DFT results

When the reaction MoCl5 → MoCl4* + Cl* at a full inhibitor layer of bis(dimethylamino)dimethylsilane (bound by SiMe2(NMe2)2 → SiC4H12N* + C2H6N*; 1.3 per nm²) on clean (001) surface of C54-TiSi2 (1.57 nm² periodic slab, gas held at 10 Pa) is calculated with transition-state theory on r2SCAN+rVV10 (remark: not checked against measurements; from a constrained structure, not a true saddle; other bonds change too; the inhibitors move aside, over an unknown barrier; the slab has a lower form; with estimated vibrations), the log10 of the back-reaction rate constant in s⁻¹ at 400 °C is 11.1.
When the reaction [C6H5N]H* + AlH3(NMe3) → [C6H5N]AlH2(NMe3)* + H2 (AlH3(NMe3) = trihydrido(trimethylamine)aluminium) at a full inhibitor layer of aniline (bound by aniline → C6H6N* + ½ H2; 4.5 per nm²) on pristine TiN(100) (1.78 nm² periodic slab, gas held at 10 Pa) is calculated with transition-state theory on r2SCAN+rVV10 (remark: not checked against measurements; with estimated vibrations), the log10 of the back-reaction rate constant in s⁻¹ at 250 °C is 4.4 and the log10 of the reaction probability per impingement at T = 250 °C is -21.3.